According to DD-r2SCANH, Mn_Mg in B1 MgSe (1 of 27 replaced) has a net magnetic moment of the simulation cell (spin only) of 5 μ_B and a maximum local spin moment of 4.517 μ_B. According to N12, Rb substituting for Sr in SrAl4O7 in C2/c (1 in 4) has a net magnetic moment of the simulation cell (spin only) of 1 μ_B and a maximum local spin moment of 0.462 μ_B.